Crystal  Symmetry  Theory  Result
orthorhombic Sc₇Au₂Te₂  Imm2  DFT (r2SCAN)  resistivity–mean free path product along the worst axis 254 ×10⁻¹⁶ Ω m²
hexagonal Fe₃GaGe₂  P6/mmm  DFT (r2SCAN)  resistivity–mean free path product along the worst axis 31.8 ×10⁻¹⁶ Ω m²
monoclinic VCrP₄  Cm  DFT (r2SCAN)  resistivity–mean free path product along the worst axis 177 ×10⁻¹⁶ Ω m²
tetragonal ScPd₉Te₂  P4/mmm  DFT (r2SCAN)  resistivity–mean free path product along the worst axis 33.2 ×10⁻¹⁶ Ω m²
orthorhombic Y₂CuSi₃  Imm2  DFT (r2SCAN)  resistivity–mean free path product along the worst axis 29.4 ×10⁻¹⁶ Ω m²
orthorhombic Sc₂HfRh₃Si₃  Amm2  DFT (r2SCAN)  resistivity–mean free path product along the worst axis 52.7 ×10⁻¹⁶ Ω m²
orthorhombic YIrIn₄  Cmcm  DFT (r2SCAN)  resistivity–mean free path product along the worst axis 29.2 ×10⁻¹⁶ Ω m²
monoclinic ScTiNiSi₂  C2/m  DFT (r2SCAN)  resistivity–mean free path product along the worst axis 24.0 ×10⁻¹⁶ Ω m²
tetragonal WPt₂Cu  P4/mmm  DFT (r2SCAN)  resistivity–mean free path product along the worst axis 11.3 ×10⁻¹⁶ Ω m²
trigonal Ba₉Bi₃N₂  P3̄m1  r2SCAN+rVV10  resistivity–mean free path product along the worst axis 40.5 ×10⁻¹⁶ Ω m²; spin polarisation of the current -2 %
orthorhombic CaCu₃Zn₂  Cmcm  DFT (r2SCAN)  resistivity–mean free path product along the worst axis 22.5 ×10⁻¹⁶ Ω m²
orthorhombic LaRhGa₄  Cmcm  DFT (r2SCAN)  resistivity–mean free path product along the worst axis 36.3 ×10⁻¹⁶ Ω m²